DFT results

1. Si dangling bond (three O back bonds) near the SiO2/Si(110) interface (model 2), 3.5 Å into the amorphous SiO2 from interface 1, total charge 0, reaction: Si• + H2 → Si-H + H: r²SCAN+rVV10 (remark: one path at one site in one model; the same calculation in HSE06 missed its lab check) forward barrier 0.64 eV, reverse barrier 0.21 eV, reaction energy (final less initial state) 0.43 eV
2. near-interface trivalent carbon defect (C in place of a top-layer Si, bound to three C) in model 4 of the polar-face SiO2/4H-SiC stack, 0.9 Å into the 4H-SiC from interface 1, the Si face, (0001), of 4H-SiC against SiO2, total charge -1, reaction: C-H + H in a bond of the channel → bare C + H2: r²SCAN (remark: one path at one site in one model; the bonds that change differ from those named; the same calculation in HSE06 missed its lab check) forward barrier 1.65 eV, reverse barrier 0.50 eV, reaction energy (final less initial state) 1.15 eV